Na3AgSn2O6 (space group C2/m); r²SCAN; mean atomic volume: 12.4 Å^3/atom
monoclinic silver dimolybdate; r²SCAN; calculated Kane energy at the minimum direct band gap: 0.11 eV